formula  symmetry  system  method  ΔE relative to P3m1 [meV per atom]
2H-SiC  P63mc  started as wurtzite  GFN1-xTB (tight binding)  28.67